Calculated properties

Q: What does spin-polarised G₀W₀@r2SCAN give for CoScCrO₄ in Imma (start: r²SCAN)?
A: The energy of the lowest unoccupied d state above the CBM (G0W0 from r2SCAN) is 0.00 eV.

Q: What does spin-polarised G₀W₀@r2SCAN give for MnTiO₄ in P4̄2₁m (start: r²SCAN)?
A: The energy of the lowest unoccupied d state above the CBM (G0W0 from r2SCAN) is 0.00 eV.

Q: What does spin-polarised G₀W₀@r2SCAN give for Mg3VS4 in Cmmm (start: r²SCAN)?
A: The energy of the lowest unoccupied d state above the CBM (G0W0 from r2SCAN) is 0.28 eV.